Computed values

Task: estimate the r²SCAN result for BiTi6S8 (space group P-6).
Answer: largest atomic moment 0.76 μB, magnetisation 0.00 T, size of the spin polarisation at Fermi level 0.0 % and lead of parallel spins over the best other order -112 meV per magnetic atom